MS-PBEl predicts that Nb4CoPtAl6 (P-3m1) (remark: doubtful: it includes the strain energy of another functional's geometry) has an E$_{mix}$ (ref. Nb$_2$CoAl$_3$ and Nb$_2$PtAl$_3$, both P63/mmc) of -1.912 meV per atom.